DFT results

compound; space group; case; theory; remark; metastable transition level above valence band (+4/+3) [eV]; metastable transition level below conduction band (+4/+3) [eV]
rhombohedral LaAlO₃; R-3c; N_O-Va_Al complex; hybrid DFT (HSE06); the host may rearrange around N_O–v_Al(+4); 1.99; 3.48